DFT results

Crystal	Case	Functional	Remark	Result
gaseous Al(CF3)	name: (trifluoromethyl)aluminium	binary-encounter-Bethe (BEB) theory on Hartree-Fock orbitals with an ωB97M-V threshold	not checked against measurements	total ionization cross section at an incident electron energy of 10 eV 0.231 Å²; total ionization cross section at an incident electron energy of 12 eV 0.691 Å²; total ionization cross section at an incident electron energy of 15 eV 1.31 Å²; total ionization cross section at an incident electron energy of 20 eV 2.36 Å²; total ionization cross section at an incident electron energy of 30 eV 4.45 Å²; total ionization cross section at an incident electron energy of 50 eV 6.44 Å²
overall reaction MoF6(g) + (3/4) Si2H6(g) → Mo(s) + (3/2) SiF4(g) + (9/4) H2(g)	-	ωB97M-V with measured sublimation enthalpies	this method missed its lab check	reaction enthalpy at 298 K -8.82 eV